Computed values

| compound | space group | system | functional | result |
|---|---|---|---|---|
| AlInO3 | R3c, rhombohedral | +1.5% biaxial strain in the (0001) plane | PBEsol | lowest zone-centre optic mode frequency (negative when imaginary) 139.8 1/cm |
| CdZrO3 (cadmium zirconate) | R3c, rhombohedral | - | vdW-DF2 | lowest zone-centre optic mode frequency (negative when imaginary) 71.75 1/cm |
| NaHTeO4 | P21/c, monoclinic | - | MACE-MPA-0 (machine-learned potential) | lowest zone-centre optic mode frequency (negative when imaginary) 39.28 1/cm |
| AlOCl (aluminum oxychloride) | Pmmn, orthorhombic | +2% uniaxial strain along [100] | PBE+D3(BJ) | lowest zone-centre optic mode frequency (negative when imaginary) 120.6 1/cm |
| ZnMgO2 | Pmn21, orthorhombic | - | MACE-MPA-0 (machine-learned potential) | lowest zone-centre optic mode frequency (negative when imaginary) 108.5 1/cm |
| Al2GaAsSb2 | P3m1, trigonal | -0.75% biaxial strain in the (0001) plane | LDA | lowest zone-centre optic mode frequency (negative when imaginary) 45.39 1/cm |
| alpha-scandium | - | - | PBE | lowest zone-centre optic mode frequency (negative when imaginary) 133.0 1/cm |
| Ti2SrSnO6 | P4/mmm, tetragonal | - | PBEsol | lowest zone-centre optic mode frequency (negative when imaginary) -159.5 1/cm |
| HgPbTe2 | P3m1, trigonal | - | SevenNet-l3i5 (machine-learned potential) | lowest zone-centre optic mode frequency (negative when imaginary) 12.96 1/cm |
| In3PAs2 | Imm2 | - | MACE-MPA-0 (machine-learned potential) | lowest zone-centre optic mode frequency (negative when imaginary) 59.19 1/cm |
| PdCoSi2 | P21/m, monoclinic | - | MACE-MPA-0 (machine-learned potential) | lowest zone-centre optic mode frequency (negative when imaginary) 110.2 1/cm |
| SiGe | Pmma, orthorhombic | -3% biaxial strain in the (010) plane, other dimensions held | PBE | lowest zone-centre optic mode frequency (negative when imaginary) 90.50 1/cm |
| C (carbon) | - | isolated sheet, +2% uniaxial strain in its plane, at right angles to a shortest lattice vector | GFN1-xTB (tight binding) | lowest zone-centre optic mode frequency (negative when imaginary) 775.4 1/cm |
| α-titanium | P63/mmc, hexagonal | +2.25% uniaxial strain along [0001], other dimensions held | EAM (force field) | lowest zone-centre optic mode frequency (negative when imaginary) 141.3 1/cm |
| In2BAsSb2 | P3m1, trigonal | - | PET-OMat-S (machine-learned potential) | lowest zone-centre optic mode frequency (negative when imaginary) 29.93 1/cm |
| TaBiPb2O6 | P4/mmm, tetragonal | - | PBE | lowest zone-centre optic mode frequency (negative when imaginary) -243.7 1/cm |
| cubic MoBaO3 | - | - | PBEsol | lowest zone-centre optic mode frequency (negative when imaginary) 138.7 1/cm |
| ScCu2 | I4/mmm | at 15 GPa | PET-OMAD-S (machine-learned potential) | lowest zone-centre optic mode frequency (negative when imaginary) 204.5 1/cm |
| TiNb4C2N3 | R3m | - | PET-MAD-S 1.6 (machine-learned potential) | lowest zone-centre optic mode frequency (negative when imaginary) 87.55 1/cm |
| wurtzite BP | P63mc | -1% biaxial strain in the (0001) plane | r²SCAN | lowest zone-centre optic mode frequency (negative when imaginary) 225.7 1/cm |
| wurtzite indium antimonide | - | - | LDA | lowest zone-centre optic mode frequency (negative when imaginary) 28.78 1/cm |
| InGa2AlO6 | R3 | +2.4% biaxial strain in the (0001) plane, other dimensions held | PBEsol | lowest zone-centre optic mode frequency (negative when imaginary) 138.6 1/cm; orientationally averaged electronic relative permittivity εr,∞ 4.472; polarization-averaged long-wavelength refractive index 2.115; ne − no -0.036 |
| NbHfSe4 | P-4m2, tetragonal | - | MACE-MPA-0 (machine-learned potential) | lowest zone-centre optic mode frequency (negative when imaginary) 38.65 1/cm |
| Ni2RhFe | P3m1, trigonal | - | MACE-MPA-0 (machine-learned potential) | lowest zone-centre optic mode frequency (negative when imaginary) 89.58 1/cm |